Task: estimate the B3LYP result for a neutral H interstitial in MgCdZn4S6 (P3m1) (36-atom cell).
Answer: computed largest energy gap near the Fermi level 2.386 eV and computed HOMO-LUMO energy gap ΔE_HL 0.000 eV